Pd2Ge (space group No. 62) by DFT-r2SCAN → volume per atom 15 Å3/atom
Hf2Co7 (space group No. 69) by DFT-r2SCAN → electronic density of states at the Fermi level N(E_F) 0.92 per eV per atom
Sr3Au4As2 (space group No. 12) by r2SCAN+rVV10 → ρλ figure of merit along the worst transport axis 883 ×10⁻¹⁶ Ω m²
Bi6TeO12 (space group No. 148) by DFT-r2SCAN → mean Bader atomic volume of bismuth 19.2 Å3, mean Bader atomic volume of tellurium 8.8 Å3, mean Bader atomic volume of oxygen 14.5 Å3
Hf3Pd12Al (space group No. 123) by DFT-r2SCAN → nearest-neighbour Pd–Al distance 2.75 Å, distance between nearest palladium atoms 2.75 Å, nearest-neighbour Hf–Pd distance 2.76 Å
Mn4ZnC2As (space group No. 187) by r2SCAN + spin-orbit coupling → MAE density -0.67 MJ/m³, magnetocrystalline anisotropy energy -0.095 meV per magnetic atom
TiSn2 (space group No. 140) by DFT-r2SCAN → mean Bader atomic volume of titanium 12.3 Å3, mean Bader atomic volume of tin 28.8 Å3
CaZrP2 (space group No. 166) by DFT-r2SCAN → enthalpy of formation -1.5 eV per atom
Ta4Zn5 (space group I4/mmm) by DFT-r2SCAN → Ta 5d partial density of states at the Fermi level per eV per Ta atom 0.73, Zn 3d partial density of states at the Fermi level per eV per Zn atom 0.014
Zr6MoRu5 (space group No. 65) by DFT-r2SCAN → elastic constant C11 292 GPa, elastic constant C12 165 GPa, elastic constant C13 102 GPa, elastic constant C22 291 GPa, elastic constant C23 104 GPa, elastic constant C33 354 GPa
Pd4Ge (space group No. 65) by DFT-r2SCAN → Ge-site V_zz 1.48 ×10²¹ V/m², asymmetry parameter η of the Ge EFG tensor 0.23, Ge quadrupolar coupling magnitude 7.01 MHz, Ge NQR frequency ν_NQR (highest line) 1.16 MHz
Tl2BaCeF8 (space group Pmmm) by DFT-r2SCAN → DOS effective mass m_d* of the conduction band 20 m_e, conduction-band effective DOS at room temperature 2.3e+21 per cm³, CB1–CB2 separation 0.07 eV, m_h* 3.8 m_e, hole density-of-states effective mass 5.0 m_e, effective density of states for holes at room temperature 2.8e+20 per cm³
Ba3Sc2O5I2 (space group No. 139) by r2SCAN+rVV10 → enthalpy of formation -3.2 eV per atom
Ba2Ni2Rh (space group No. 166) by r2SCAN+rVV10 → reflectivity (450 nm) 48 %, reflectivity (550 nm) 47 %, reflectivity (633 nm) 49 %, reflectivity (650 nm) 50 %
Zn3GaO4 (space group I-42m) by DFT-r2SCAN → O quadrupolar coupling magnitude 1.73 MHz, O NQR frequency ν_NQR (highest line) 0.519 MHz
Tl2OsBr4Cl2 (space group No. 12) by r2SCAN+rVV10 → hole effective mass along b 3.2 m_e, hole effective mass m_h* at 9° from [100] 3.5 m_e, valence-band hole effective mass at an angle of 9° to the reciprocal axis c* 5.3 m_e